Calculated properties

When Rh_Hf in baddeleyite-type hafnium oxide (net spin 3 μB at charge +2 and 2 μB at charge +1) is calculated with HSE (remark: the same atoms are lower as another defect; the spin is unsure; the host also self-traps holes; such energies were too low in their lab check), the E_opt (vertical), hole photoionization to the valence band from charge +2 is 1.49 eV.